{"formula": "hexagonal barium titanate", "case": "native Ti interstitial (Tiᵢ), at the allowed chemical potentials that minimize its formation energy", "xc": "r2SCAN with HSE06 band edges", "remark": "further charges may be stable; The perfect crystal gains by a distortion that a defect or a carrier set off in another calculation, so it is probably unstable at 0 K, and these numbers are for the undistorted form", "formation energy for EF in the middle of the band gap [eV]": -2.41}
{"formula": "Re(0001) on SiO2(111) (α-cristobalite structure)", "xc": "r2SCAN+rVV10 with HSE06 band edges", "Ec − EF at the interface [eV]": 2.96}
{"formula": "chalcopyrite zinc tin arsenide", "xc": "MS2", "E_form [eV per atom]": -0.2, "observed": "formation enthalpy = -58.6 kJ/mol"}
{"formula": "trigonal GeO₂(10-10) with a hexagonal NbN(10-11) overlayer", "xc": "r2SCAN+rVV10", "remark": "this method failed a lab check: work of separation", "work of separation per unit area [J/m2]": 3.52}
{"formula": "Y₅ScAl₃", "sg": "P-62m", "xc": "r²SCAN", "principal component of the electric field gradient at the scandium site [×10²¹ V/m²]": -0.61, "η of the EFG at Sc": 0.00, "abs(CQ) for Sc [MHz]": 3.23, "highest Sc NQR frequency [MHz]": 0.693}
{"formula": "Cu₂ZnSnTe₃Se", "sg": "Cm", "xc": "r2SCAN+rVV10", "root-mean-square displacement of Cu along one axis at 298 K [Å]": 0.131, "root-mean-square displacement of Zn along one axis at 298 K [Å]": 0.122, "root-mean-square displacement of Sn along one axis at 298 K [Å]": 0.105, "root-mean-square displacement of Te along one axis at 298 K [Å]": 0.106, "root-mean-square displacement of Se along one axis at 298 K [Å]": 0.106}
{"formula": "Eu₄Ir", "sg": "I4₁/amd", "xc": "r²SCAN", "principal component of the electric field gradient at the iridium site [×10²¹ V/m²]": -16.4, "η of the EFG at Ir": 0.00}
{"formula": "Co3Ir", "sg": "Imm2", "xc": "r2SCAN + SOC", "orbital moment μL of Ir for b-axis magnetisation [μ_B]": 0.038, "μ_orb of Ir (spins ∥ a) [μ_B]": 0.049}